DFT-PBEsol gives an α-In2Se3-type monolayer of Ga2O3 (relaxed from a polar start, fourfold metal below and sixfold above) (remark: not checked against measurements) an absolute VBM position (referenced to the vacuum above) of -8.571 eV and a conduction band edge with respect to the vacuum level above the slab of -7.114 eV.